{"formula": "C12H12N2O2", "sg": "P-1", "case": "at 3 GPa", "xc": "HISS+SOC", "calculated band gap [eV]": 0.78}
{"formula": "chalcopyrite CdSnAs2", "sg": "I-42d", "case": "+1.5% biaxial strain in the (110) plane", "xc": "r2SCAN meta-GGA", "volume [Å³/atom]": 28.9}